{"compound": "BaZrAs2O8", "space_group": "P-3, trigonal", "system": "Sn-on-As substitution (SnAs), 1 in 6", "method": "DFT-HSE06", "computed gap between filled and empty levels [eV]": 2.951, "net spin moment of the cell [μB]": 1, "largest spin moment on one atom [μB]": 0.706}
{"compound": "hexagonal InGaO3", "system": "Ni-on-Ga substitution (NiGa), 1 in 8", "method": "M11", "computed gap between filled and empty levels [eV]": 0.000, "net spin moment of the cell [μB]": 1, "largest spin moment on one atom [μB]": 0.668}
{"compound": "Ca5Ge3O11", "space_group": "P-1", "system": "Bi substituting for Ge (site 3 of 3), 1 in 6", "method": "DD-r2SCANH", "computed gap between filled and empty levels [eV]": 3.636, "net spin moment of the cell [μB]": 1, "largest spin moment on one atom [μB]": 0.384}
{"compound": "Hg2Zn2STe3", "space_group": "Cm, monoclinic", "method": "SG4", "remark": "doubtful: the k-points may have missed a band edge, or a crossing of bands", "computed gap between filled and empty levels [eV]": 0.056}
{"compound": "Co2AsO4Cl", "space_group": "P21/m", "system": "Ge substituting for As, 1 in 4", "method": "HISS", "computed gap between filled and empty levels [eV]": 2.062, "net spin moment of the cell [μB]": 25, "largest spin moment on one atom [μB]": 3.082}
{"compound": "Be6Cd2Zn4Te11Br", "space_group": "P3m1, trigonal", "system": "far pair", "method": "DFT-HSE06", "computed gap between filled and empty levels [eV]": 1.430}
{"compound": "B4PAs2Sb", "space_group": "R3m, rhombohedral", "system": "neutral B-on-Sb antisite defect (BSb), 32-atom cell", "method": "DFT-PBEsol", "computed gap between filled and empty levels [eV]": 0.000, "computed widest gap near the Fermi level [eV]": 0.233}
{"compound": "CuSiO3", "space_group": "Pmma, orthorhombic", "method": "DFT-HSE06", "remark": "not the ground state", "computed gap between filled and empty levels [eV]": 3.804, "largest spin moment on one atom [μB]": 0.752}
{"compound": "ilmenite-type MgGeO3", "system": "Er-on-Mg substitution (ErMg), 1 in 8", "method": "HSE12s", "computed gap between filled and empty levels [eV]": 0.000}
{"compound": "ordered InSe0.5S0.5", "space_group": "P-6m2, hexagonal", "system": "P-on-Se substitution (PSe), 12.5% P", "method": "DFT-HSE06", "remark": "doubtful: the k-mesh, or the interpolation on it, may be too coarse", "computed gap between filled and empty levels [eV]": 0.000, "net spin moment of the cell [μB]": 0.998}
{"compound": "ordered Hg0.625Zn0.375Te", "space_group": "P1, triclinic", "system": "As-on-Te substitution (AsTe) (site 2 of 8), 1 in 16", "method": "DFT-r2SCAN", "computed gap between filled and empty levels [eV]": 0.000}
{"compound": "GeSi5C5Sn", "space_group": "P2, monoclinic", "system": "neutral missing C atom (VC) (site 2 of 3), 24-atom cell", "method": "SCAN", "computed gap between filled and empty levels [eV]": 0.000}
{"compound": "TiSi2C3", "space_group": "Cm, monoclinic", "system": "neutral missing C atom (VC) (site 2 of 6), 48-atom cell", "method": "BEEF-vdW", "computed gap between filled and empty levels [eV]": 0.141}
{"compound": "PbSe2", "space_group": "I4/mcm", "system": "P substituting for Se, 1 in 16", "method": "DFT (LDA)", "computed gap between filled and empty levels [eV]": 0.000}
{"compound": "high-temperature Ru2Ge3", "system": "Fe-on-Ge substitution (FeGe) (5-fold site), 1 in 24", "method": "DFT-r2SCAN", "remark": "doubtful: the moment doesn't fit the electron count, so bands are partly filled on this k-mesh", "computed gap between filled and empty levels [eV]": 0.000}
{"compound": "InGa2BP4", "space_group": "R3m, rhombohedral", "method": "DFT (LDA)", "computed gap between filled and empty levels [eV]": 0.132}
{"compound": "Sr4Te3", "space_group": "R-3m, rhombohedral", "system": "neutral missing Sr atom (VSr) (6-fold site), 28-atom cell", "method": "DFT-HSE06", "computed gap between filled and empty levels [eV]": 0.000, "largest spin moment on one atom [μB]": 0.050}
{"compound": "MgAuF5", "space_group": "P-1, triclinic", "system": "neutral missing Au atom (VAu), 28-atom cell", "method": "DFT-HSE06", "computed gap between filled and empty levels [eV]": 2.445, "net spin moment of the cell [μB]": 1, "largest spin moment on one atom [μB]": 0.644}
{"compound": "InGa6As3Sb4", "space_group": "Imm2, orthorhombic", "system": "neutral missing Sb atom (VSb) (site 1 of 4), 28-atom cell", "method": "DFT-HSE06", "computed gap between filled and empty levels [eV]": 0.000}
{"compound": "Cd4SiSe6", "space_group": "Cc, monoclinic", "system": "In-on-Si substitution (InSi), 1 in 4", "method": "CAM-B3LYP", "computed gap between filled and empty levels [eV]": 0.000}
{"compound": "ordered In0.6Ga0.4N", "space_group": "I-4m2, tetragonal", "system": "P-on-N substitution (PN) (next to 4 Ga), 1 in 25", "method": "vdW-DF3-opt1", "computed gap between filled and empty levels [eV]": 0.000}
{"compound": "Mg6CdZnS8", "space_group": "P4/mmm, tetragonal", "system": "As-on-S substitution (AsS) (next to 6 Mg), 1 in 16", "method": "DFT-PBEsol", "computed gap between filled and empty levels [eV]": 0.000}
{"compound": "CaAs2", "space_group": "P21/m, monoclinic", "method": "DFT-HSE06", "computed gap between filled and empty levels [eV]": 0.056}
{"compound": "zinc-blende HgTe", "system": "Zr-on-Hg substitution (ZrHg), 1 in 16", "method": "DFT (LDA)", "remark": "doubtful: the moment doesn't fit the electron count, so bands are partly filled on this k-mesh", "computed gap between filled and empty levels [eV]": 0.000}
{"compound": "WSe2", "space_group": "P-6m2", "system": "neutral W vacancy (site 1 of 3), 36-atom cell", "method": "DFT-PBEsol", "computed gap between filled and empty levels [eV]": 0.000}
{"compound": "In8Al15GeAs20Sb4", "space_group": "P3m1, trigonal", "method": "DFT-HSE06", "computed gap between filled and empty levels [eV]": 0.000}
{"compound": "SnMoSe4", "system": "Br substituting for Se (next to 2 Mo and 1 Sn) in a sheet, 1 in 24", "method": "DFT (LDA)", "computed gap between filled and empty levels [eV]": 0.000}
{"compound": "In5AlAs6", "space_group": "Pm, monoclinic", "system": "neutral As self-interstitial (As_i), 24-atom cell", "method": "DFT-HSE06", "computed gap between filled and empty levels [eV]": 0.000}
{"compound": "BaMg2Bi2", "space_group": "I4/mmm", "system": "neutral Mg vacancy, 45-atom cell", "method": "r2SCAN+SOC", "computed gap between filled and empty levels [eV]": 0.000}
{"compound": "Cu2InGaSe4", "space_group": "I-42m, tetragonal", "system": "Cd-on-Ga substitution (CdGa), 1 in 4", "method": "DFT-PBEsol", "computed gap between filled and empty levels [eV]": 0.000}
{"compound": "CsSnGaF6", "space_group": "P1, triclinic", "system": "neutral H interstitial (H_i), 27-atom cell", "method": "DD-r2SCANH", "computed gap between filled and empty levels [eV]": 4.429, "net spin moment of the cell [μB]": 1, "largest spin moment on one atom [μB]": 0.240}
{"compound": "Y3TaO7", "space_group": "Cmcm", "system": "Mo substituting for Ta, 1 in 4", "method": "DFT-HSE06", "computed gap between filled and empty levels [eV]": 2.093, "net spin moment of the cell [μB]": 1, "largest spin moment on one atom [μB]": 0.822}